DFT results

unsupported (100) nanosheet comprising 8 cationic layers of t-HfO₂ (P42/nmc), hkl in the 3.6 × 3.6 × 5.2 Å cell setting, NH-for-O substitution at 1 per 37 Å² on each face by r2SCAN+rVV10 (remark: not checked against measurements) -> bulk energy difference ΔE, parent phase minus monoclinic (P21/c) phase 127.8 meV per cation
polar o-phase (Pca21) ZrO₂ (101) film with 8 layers of metal ions and vacuum on both sides, polar c axis, 3 O adsorbed as peroxide per 37 Å² cell on each surface by PBEsol on r2SCAN+rVV10 geometries (remark: not checked against measurements) -> bulk energy difference ΔE, parent phase minus monoclinic (P21/c) phase 52.3 meV per cation, vacuum-level shift on going from the negatively to the positively polarised face -1.81 eV
vacuum-separated Hf₀.₅Zr₀.₅O₂ (011) slab containing 5 cation planes and constructed from the antipolar orthorhombic structure (space group Pbca), 10.0 x 5.2 x 5.1 Å reference cell for hkl, interleaved Hf and Zr planes, uncovered surfaces by r2SCAN on r2SCAN+rVV10 geometries (remark: not checked against measurements) -> bulk energy difference ΔE, parent phase minus monoclinic (P21/c) phase 40.9 meV per cation